DFT-HSE06 run on P42/nmc tetragonal HfO2 containing 6.25% barium and 6.25% molybdenum on the metal sites, stress-free, one quasi-random Hf28Ba2Mo2O64 cell (remark: not checked against measurements; the tetragonal cell is distorted, and is tetragonal only on average) finished: theoretical electronic band gap (counting any defect levels) = 3.7 eV
r²SCAN+rVV10//rev-vdW-DF2 run on CH3CH2CH3/Ir(211) (remark: the same calculation in rev-vdW-DF2 missed its lab check) finished: binding energy to the surface (negative if bound) = -0.71 eV, formation energy relative to CH4(g) and H2(g) = 0.80 eV
DFT-r2SCAN run on GaN, v_Ga-mediated Fe_Ga diffusion, path: the lowest for long-range travel within one plane, charge -3 (remark: not checked against measurements) finished: migration energy = 2.05 eV
r²SCAN-D4//ωB97X-D3(BJ) run on gas-phase DEA channel Rh(NH2)(OAc)2 + e⁻ → Rh(NH2)(OAc)⁻ (rearranged) + OAc (remark: not checked against measurements) finished: thermochemical threshold at 0 K = 1.70 eV
HSE06 on r²SCAN geometries run on low-density amorphous InGaZnO4 (4.75 g/cm³), O atom (bonded to 2 In and 1 Ga; 2.93 Å from the defect) at interstitial H (charge +1; as a hydroxyl; nearest metals In at 2.5 Å, In at 2.6 Å, In at 2.7 Å, Zn at 2.9 Å and Ga at 3.2 Å) (remark: such values missed their lab check; a learned potential made the glass) finished: oxygen-17 quadrupolar coupling C_Q = 5.48 MHz
ωB97M-V//ωB97X-D3(BJ) run on gas-phase dissociation InOBr⁺ (rearranged) → InO⁺ (as loosely held pieces) + Br (remark: not checked against measurements) finished: dissociation energy at 0 K = 2.90 eV
optB88-vdW//rev-vdW-DF2 run on Al(C2H5)3 adsorbed on the mixed aluminum/nickel-terminated (110) face of NiAl already carrying 12.8 aluminum adatoms per square nanometer, 0.94 nm² cell (remark: the same calculation in rev-vdW-DF2 missed its lab check on clean surfaces; an adsorbed state may be short-lived) finished: binding energy to the surface (negative if bound) = -1.41 eV, change in adsorption energy relative to the clean surface (positive = weaker binding) = -0.16 eV
r²SCAN on r²SCAN+rVV10 geometries run on bare (0001) β-Si3N4, O atom (bonded to C, and to Si of the surface) of intact adsorbed CO, coverage 0.67 per nm² (remark: the surface is metastable, as it has a lower form) finished: net Bader charge of the oxygen atom in the ground state = -1.27 e
optB88-vdW//r²SCAN+rVV10 run on bare Cu(111) slab, reaction [CHO2]* + Hf(NMe2)4 → NMe2* + [CHO2]Hf(NMe2)3* (Hf(NMe2)4 = tetrakis(dimethylamido)hafnium) at a full inhibitor layer of HCOOH (bound by HCOOH → CHO2* + ½ H2; 6.7 per nm²), 1.48 nm² cell (remark: not checked against measurements; from a constrained structure, not a true saddle) finished: ΔE‡ relative to the separated reactants = -0.09 eV, activation energy E_a referenced to the adsorbed state = 1.06 eV
RPBE//r²SCAN+rVV10 run on clean Si(100)-p(2×2) with buckled dimers, etch step NF3(g) → F (on 1 Si) + NF2 (on 1 Si) (NF3 breaking its N-F bond), 1.18 nm² cell (remark: not checked against measurements; its electronic state is in doubt) finished: energy change of reaction from isolated reactants to product, best site found = -3.84 eV
HSE06 on r²SCAN geometries run on amorphous In-Ga-Zn oxide (In:Ga:Zn = 2:1:2), Ga atom (bonded to 4 O at 1.78 to 1.90 Å), defect-free, quenched sample 2 (remark: such values missed their lab check; a learned potential made the glass) finished: ⁷¹Ga NMR quadrupolar coupling parameter C_Q = -24.8 MHz
transition-state theory on HSE06-D3(BJ)//r²SCAN+rVV10 run on α-cristobalite SiO2(101) with single silanols (one OH per surface Si) at 4.9 per nm², reaction O-Hf(C5H5)(NMe2)2* + H2S → O-Hf(C5H5)(NMe2)(SH)* + HNMe2 (co-reactant's ligand exchange; following O-H* + HfCp(NMe2)3 → O-Hf(C5H5)(NMe2)2* + HNMe2; the grafted Hf is bonded to one O of the surface), 1.63 nm² cell (remark: r2SCAN+rVV10 missed its lab check on barriers; a lower path may exist) finished: log10 of the reaction rate per free site in s⁻¹ from the gas at 1 Torr and 100 °C = -0.3, log10 of the reaction rate per free site in s⁻¹ from the gas at 1 Torr and 200 °C = 0.4, log10 of the reaction rate per free site in s⁻¹ from the gas at 1 Torr and 300 °C = 0.8, log10 of the reaction rate per free site in s⁻¹ from the gas at 1 Torr and 400 °C = 1.2, common logarithm of the rate constant in s⁻¹ for the adsorbed reactant to cross the barrier at 100 °C = 4.1, common logarithm of the rate constant in s⁻¹ for the adsorbed reactant to cross the barrier at 200 °C = 5.9